First-principles data

crystal & space group & case & method & remark & result \\
\hline
ZnInGaO4 & R3m & Ta on Zn's site, ordered model, charge +3, no free-carrier scattering, 1e20 defects/cm³, averaged over directions & r2SCAN + T-matrix and Boltzmann transport & this method missed its lab check on dopants that give free carriers; the real, disordered material conducts heat much less well & lattice thermal conductivity κ$_L$ at 300 K in the mass-only approximation for defect scattering 19.4 W/mK \\
diamond-cubic Ge & Fd-3m & interstitial F, charge -1, no free-carrier scattering, 1e20 defects/cm³ & PBEsol (partly with r2SCAN force constants) + T-matrix and Boltzmann transport & the same calculation in r2SCAN missed its lab check on dopants that give free carriers; the host's gap nearly or wholly closes in this functional & lattice thermal conductivity at 300 K with defect scattering from force-constant changes only (defect mass neglected) 41.5 W/mK \\
α-Al$_2$O$_3$ & R$\bar{3}$c & Re-on-Al substitution, defects with charge +1 and 3 unpaired electrons, no phonon scattering by free carriers, mean over crystal directions & PBEsol (partly with r2SCAN force constants) + T-matrix and Boltzmann transport & the same calculation in r2SCAN missed its lab check on dopants that give free carriers; the defect's scattering is probably a little low; leaves out scattering by the defect's spin or reorientation; may not be converged in the phonon mesh & lattice thermal conductivity at 300 K for a defect concentration of 1 × 10¹⁷ cm⁻³ 36.4 W/mK; lattice component of the thermal conductivity at 300 K with 1 × 10¹⁸ defects per cm³ 36.1 W/mK; 300 K lattice thermal conductivity at a defect density of 1E19 cm-3 33.6 W/mK; lattice thermal conductivity κ$_L$ (300 K, 1e20 defects/cm³) 24.1 W/mK; lattice thermal conductivity κ$_L$ (300 K, 1e21 defects/cm³) 10.4 W/mK \\
4H-SiC & - & Ta-on-Si substitution, 4H phase, silicon k position, q = +1, orientation-averaged, no scattering by free electrons or holes & r2SCAN + T-matrix and Boltzmann transport & this method missed its lab check on dopants that give free carriers; the defect's scattering is probably a little low; rough, as it's largely extrapolated to long waves & lattice thermal conductivity κ$_L$ (300 K, 1e21 defects/cm³) 39.2 W/mK \\
wurtzite GaN & P63mc & Au on Ga's site, charge +1, 3 unpaired electrons, no free-carrier scattering, 1e20 defects/cm³ & PBEsol (partly with r2SCAN force constants) + T-matrix and Boltzmann transport & the same calculation in r2SCAN missed its lab check on dopants that give free carriers; the defect's scattering is probably a little low; leaves out scattering by the defect's spin or reorientation; from a small supercell, whose images affect the defect strongly & in-plane (⊥ c) lattice thermal conductivity at 300 K 85.3 W/mK; κ$_L$ ∥ c at 300 K 84.2 W/mK \\
gallium arsenide (GaAs) & - & Au-on-Ga substitution, defects of charge -2, ignoring scattering from mobile carriers & r2SCAN + T-matrix and Boltzmann transport & this method missed its lab check on dopants that give free carriers; the defect's scattering is probably a little low & lattice thermal conductivity at 300 K for a defect concentration of 1 × 10¹⁷ cm⁻³ 42.3 W/mK; lattice component of the thermal conductivity at 300 K with 1 × 10¹⁸ defects per cm³ 40.9 W/mK; 300 K lattice thermal conductivity at a defect density of 1E19 cm-3 35.3 W/mK; lattice thermal conductivity κ$_L$ (300 K, 1e20 defects/cm³) 21.4 W/mK; lattice thermal conductivity κ$_L$ (300 K, 1e21 defects/cm³) 8.14 W/mK \\
zinc-blende GaSb & F-43m & Mg on Ga's site, charge -1, no free-carrier scattering, 1e20 defects/cm³ & r2SCAN + T-matrix and Boltzmann transport & this method missed its lab check on dopants that give free carriers; the defect's scattering is probably a little low & phonon thermal conductivity at 300 K with mean free paths limited to 20 nm by boundary scattering 3.89 W/mK; phonon thermal conductivity at 300 K with mean free paths limited to 100 nm by boundary scattering 8.07 W/mK; phonon thermal conductivity at 300 K with mean free paths limited to 1000 nm by boundary scattering 15.1 W/mK \\
cubic diamond (C) & - & substitutional Ni, charge state -1, 3 unpaired electrons, free-carrier scattering neglected & PBEsol (partly with r2SCAN force constants) + T-matrix and Boltzmann transport & the same calculation in r2SCAN missed its lab check on dopants that give free carriers; leaves out scattering by the defect's spin or reorientation; rough, as it's largely extrapolated to long waves; from a small supercell, whose images affect the defect strongly & lattice thermal conductivity κ$_L$ (300 K, 1e21 defects/cm³) 185 W/mK \\